Computed values

Compound, Symmetry, Case, Method, Sn–S nearest-neighbour bond length for charge +2 [Å], "Δr(Sn) from the lattice site, q = +2 [Å]", Sn–S nearest-neighbour bond length for charge +1 [Å], "Δr(Sn) from the lattice site, q = +1 [Å]"
wurtzite CdS, P63mc, Sn on Cd's site, HSE06, 2.42, 0.02, 2.56, 0.01